Computed values

## zinc-blende SiGe, Ni_Si, an ordered alloy, charge +1, spin 1/2, about C3v symmetry, nucleus: Ni with 4 Ge at 2.31 to 2.35 Å, part of the defect and with the most spin
hybrid DFT (HSE06) results
remark: transition-metal guests' couplings missed their lab check; sensitive to the k-mesh; much of the isotropic part may be the PAW potential's error; rough, as it's sensitive to the k-mesh; the orbital term is left out, and may be large
principal ⁶¹Ni hyperfine value (smallest in size): -20.9 MHz
principal ⁶¹Ni hyperfine value (middle in size): 58.9 MHz
principal ⁶¹Ni hyperfine value (largest in size): 58.9 MHz
core-polarization part of the isotropic ⁶¹Ni hyperfine coupling: 51.6 MHz